First-principles data

Q: What does DFT (PBEsol) give for Mg₂Hg₄SeS₅ (Cm) (remark: doubtful)?
A: The mean electronic relative permittivity is 7.660 and the long-wavelength refractive index (mean over directions) is 2.768.

Task: estimate the DFT (PBEsol) result for CsNdS2 (P63/mmc) (+3% biaxial strain in the (0001) plane).
Answer: volume 31 Å³ per atom

Task: estimate the r2SCAN meta-GGA result for tetragonal AgInS₂ ((001) biaxial strain, ε = -3%).
Answer: energy relative to the unstrained cell 6.379 meV/atom and mean in-plane stress, positive in tension -1.388 GPa

Q: What does HISS give for Si2Ge3 (R-3m)?
A: The calculated smallest direct gap is 1.629 eV.

Q: What does r2SCAN meta-GGA give for Mo4As7P (P3m1)?
A: The calculated band gap is 0.0 eV.

Q: What does AM05 give for ZrNiSn (P6₃mc)?
A: The density of states within about 0.2 eV of the Fermi level is 0.258 states/eV per atom.

Q: What does AK13 give for AuBiF4 (I41/amd)?
A: The calculated smallest direct gap is 2.728 eV.

Q: What does EAM (force field) give for ZrTiMoCu (F4̄3m)?
A: The volume is 17 Å³ per atom.

Q: What does HSE06 hybrid DFT give for Sr₂RuBO₆ (Fm3̄m) (remark: not the ground state)?
A: The largest spin moment on one atom is 1.730 μB.

Task: estimate the DFT (PBEsol) result for LaY2Cd (P4/mmm) (on the lattice of LaY2In).
Answer: resistivity times mean free path, ρλ (in the basal plane) 12.71 10⁻¹⁶ Ω m² and resistivity times mean free path, ρλ (along c) 14.07 10⁻¹⁶ Ω m²

Q: What does r2SCAN meta-GGA give for Pt₂AuCu₅ (I4/mmm)?
A: The volume is 13 Å³ per atom.

Task: estimate the DFT (PBEsol) result for KAgO2 (C2/m).
Answer: bulk modulus 48 GPa

Q: What does DFT-LDA give for PbRuTeO₆ (P312)?
A: The largest spin moment on one atom is 1.047 μB.

Task: estimate the SevenNet-0 (machine-learned potential) result for MgCu₂SiTe₃Se (Cm) (remark: without LO-TO splitting).
Answer: highest zone-center phonon frequency 352 cm⁻¹

Task: estimate the r2SCAN meta-GGA result for ZnSnP₂ (P4̄m2) ((001) biaxial strain, ε = +2%).
Answer: strain normal to the (001) plane -2.015 %

Q: What does DFT (PBEsol) give for NbV₂C (Cmcm)?
A: The volume is 12 Å³ per atom.

Q: What does rSCAN give for Mo₃Ta₂NbC₆ (P3̄m1)?
A: The density of states within about 0.4 eV of the Fermi level is 0.447 states/eV per atom.

Task: estimate the DFT-LDA result for VSTe (P3m1).
Answer: calculated band gap 0.0 eV

Task: estimate the r2SCAN meta-GGA result for Ca₄TeSI₂ (P2/m).
Answer: volume 30 Å³ per atom

Q: What does vdW-DF-cx give for LaPtSi (I4₁md) ((001) biaxial strain, ε = -1.5%) (remark: doubtful)?
A: The energy relative to the unstrained cell is 4.772 meV/atom.

Q: What does DFT (PBEsol) give for cinnabar-type HgTe ((112̄0) biaxial strain, ε = -1%)?
A: The energy relative to the unstrained cell is 1.129 meV/atom and the mean in-plane stress, positive in tension is -0.613 GPa.

Q: What does DFT-LDA give for BaMg2Cu2 (I4/mmm) (-0.75% uniaxial strain along [001])?
A: The density of states within about 0.2 eV of the Fermi level is 0.563 states/eV per atom, the energy relative to the unstrained cell is 0.192 meV/atom and the uniaxial stress, positive in tension is -0.251 GPa.

Task: estimate the r2SCAN meta-GGA result for BaNi₃ (R3̄m) (+1% [0001] uniaxial strain).
Answer: mean transverse strain -0.082 %

Task: estimate the rev-vdW-DF2 result for LaAlPAs (R3m).
Answer: volume 29 Å³ per atom